Computed values

Calculations on ordered Ba0.5Sr1.5MgP2 (space group Cm, no. 8) with DFT (r2SCAN) yield a mh* (harmonic average over directions) of 0.607 m0, a highest Gamma-point phonon wavenumber of the calculated cell of 316.6 cm⁻¹ and an alloy formation enthalpy from the Cmc21 parent compounds Ba2MgP2 and Sr2MgP2 of 18.11 meV atom⁻¹.
Calculations on NaLaIn2I6 (space group R3, no. 146) with DFT (PBEsol) yield a mh* (harmonic average over directions) of 1.113 m0, an isotropic shear modulus μ (Hill approximation) of 3.08 GPa, a Young's modulus E in the Hill approximation of 8.60 GPa, an elastic constant C11 of 19.71 GPa and an elastic constant C12 of 15.10 GPa.
Calculations on SrLuAgSe3 (space group Cmcm, no. 63) with DFT (LDA) yield a mh* (harmonic average over directions) of 0.324 m0.
Calculations on BaCa4Te5 (space group C2/m) with DFT (LDA) yield a mh* (harmonic average over directions) of 0.311 m0.
Calculations on K2InI5 (space group C2, no. 5) with r2SCAN+D4 yield a mh* (harmonic average over directions) of 1.675 m0.
With MS-PBEl, we obtain for Ge2AlTaO6 (space group Pmm2) (remark: doubtful) a mh* (harmonic average over directions) of 0.687 m0.